Simulation summary

| compound | symmetry | case | theory | remark | result |
|---|---|---|---|---|---|
| YZn2Al | P6_3/mmc, no. 194 | - | BLYP | - | calculated bandgap 0.00 eV |
| TeO2Cl2 | P4/mmm | - | r2SCAN+D3(BJ) | doubtful: the gap is so narrow that the bands may be crossed or inverted | calculated direct band gap 0.824 eV |
| Ge3Si4C3 | R3m, no. 160 | +4.5% strain along [11-20], no Poisson relaxation | rMS-RPBEl | - | calculated bandgap 0.00 eV |
| Ge3Si2C | P3m1, no. 156 | at 2 GPa | PBEsol | - | volume per atom 17.8 Å³ per atom |
| CoPt2Ni8 | C2/m, no. 12 | (010) biaxial strain, ε = +1% | rMS-RPBEl | - | net magnetization 0.75 μB per atom |
| Ga4P3Bi | I-42m, no. 121 | - | GFN1-xTB (tight binding) | - | volume per atom 25.7 Å³ per atom |
| BaLa2PdO5 | P4/mbm, no. 127 | - | SevenNet-0 (machine-learned potential) | - | bulk modulus B 109 GPa |
| antiperovskite Sr3SnO | Pm-3m | -1% biaxial strain in the (001) plane | MACE-MPA-0 (machine-learned potential) | - | volume per atom 27.1 Å³ per atom |
| LiCoC4O4 | P-43m | at 8 GPa | HSE06 | - | volume per atom 14.9 Å³ per atom |
| PbGeSi3 | Imm2 | on the lattice of SnGeSi3 | HSE06 | - | calculated bandgap 0.37 eV |
| Rb5AgO2Se | P4/mmm, no. 123 | - | r2SCAN-L | - | volume per atom 32.3 Å³ per atom |
| MgMnW2O8 | P2, no. 3 | 120° magnetic spiral | r²SCAN | - | largest on-site spin moment 4.055 μB; energy relative to the solution from a ferromagnetic initial guess -9.270 meV per Mn atom |
| K2SI3Br3 | Fmm2, no. 42 | - | r²SCAN | - | conduction-band effective mass 0.27 mₑ |
| ZnGeIn2O5 | P3m1 | - | rev-vdW-DF2 | - | volume per atom 12.9 Å³ per atom |
| BaMgAg2Au3 | C2, no. 5 | - | r²SCAN | - | ρ_calc 10.74 g/cm^3; average nearest-neighbor distance 2.869 Å; cell parameter a 5.532 Å; cell length b 10.39 Å; unit cell dimension c 5.847 Å; angle between the a and c axes of the conventional cell 117.0 degrees |
| Ti2ZnO | Cmcm, no. 63 | - | SevenNet-l3i5 (machine-learned potential) | without LO-TO splitting | maximum zone-center phonon frequency (no LO-TO splitting) 350 cm⁻¹ |